Computed values

Within HSE06 + spin-orbit coupling, electrons in the conduction band of Mg3Te2Se (Cc) is found to have a Seebeck coefficient at 600 K (doping 1e+18 per cm³) of -378 μV/K, a Seebeck coefficient at 600 K (doping 1e+19 per cm³) of -195 μV/K and a Seebeck coefficient at 600 K (doping 1e+20 per cm³) of -102 μV/K.

NiPt3O6 (Cmmm) was studied in r2SCAN+U (remark: has imaginary modes; without LO-TO splitting), where its highest zone-center phonon frequency equals 751 cm⁻¹.